Simulation summary

The point defect B<sub>C</sub> (site 2 of 6) in CSi in Pm (1 in 12) was studied in DFT (r2SCAN), where its mean density of states in a window of roughly ±0.4 eV centred on E<sub>F</sub> equals 0.033 states/eV per atom.

The neutral point defect S<sub>Mo</sub> (site 1 of 3) in Mo<sub>3</sub>NbS<sub>7</sub>Se in P3m1 (36-atom cell) was studied in DFT (PBE), where its mean density of states in a window of roughly ±0.4 eV centred on E<sub>F</sub> equals 0.301 states/eV per atom.

Within DFT (PBE), Si4GeC3 in P-43m (remark: doubtful) is found to have a mean density of states in a window of roughly ±0.4 eV centred on E<sub>F</sub> of 0.106 states/eV per atom.

The neutral point defect V<sub>Si</sub> (site 8 of 8) in C<sub>3</sub>GeSi<sub>8</sub> in P3m1 (36-atom cell) was studied in DFT (PBE), where its mean density of states in a window of roughly ±0.4 eV centred on E<sub>F</sub> equals 0.195 states/eV per atom.

Within DFT (PBEsol), SeY in I4/mmm (under -2% of biaxial strain in the (001) plane) is found to have a mean density of states in a window of roughly ±0.4 eV centred on E<sub>F</sub> of 0.477 states/eV per atom.

Within DFT (LDA), RuPt in R-3m (under +1% of biaxial strain in the (0001) plane ({111} on the underlying cubic axes)) is found to have a mean density of states in a window of roughly ±0.4 eV centred on E<sub>F</sub> of 1.295 states/eV per atom.

Within DFT (PBEsol), MgSe2 in P63/mmc is found to have a mean density of states in a window of roughly ±0.4 eV centred on E<sub>F</sub> of 0.159 states/eV per atom.

The point defect Hf<sub>Y</sub> in Ga<sub>4</sub>LiY in P-6m2 (25% Hf) was studied in rev-vdW-DF2 (remark: doubtful), where its mean density of states in a window of roughly ±0.4 eV centred on E<sub>F</sub> equals 0.223 states/eV per atom.

Within DFT (PBEsol), the neutral point defect V<sub>Pb</sub> in Hf<sub>2</sub>PbZr<sub>3</sub> in P-6m2 (24-atom cell) is found to have a mean density of states in a window of roughly ±0.4 eV centred on E<sub>F</sub> of 1.015 states/eV per atom.

The neutral point defect V<sub>Y</sub> in CoMnY in Imma (36-atom cell) was studied in DFT (PBEsol), where its mean density of states in a window of roughly ±0.4 eV centred on E<sub>F</sub> equals 1.161 states/eV per atom, its spin polarization around the Fermi energy equals -10.88 %, its cell spin magnetic moment equals 31.17 Bohr magnetons and its largest single-site spin moment (m<sub>max</sub>) equals 2.397 Bohr magnetons.

A neutral Sb vacancy in Ba2BiSb2 in C2/m (25-atom cell) was studied in DFT (PBEsol), where its mean density of states in a window of roughly ±0.4 eV centred on E<sub>F</sub> equals 0.311 states/eV per atom.

The point defect Au<sub>Ru</sub> (next to 3 Cu, 3 Mo and 6 Ru) in Cu<sub>2</sub>MoRu<sub>3</sub> in P-6m2 (8.33% Au) was studied in DFT (PBEsol), where its mean density of states in a window of roughly ±0.4 eV centred on E<sub>F</sub> equals 0.988 states/eV per atom.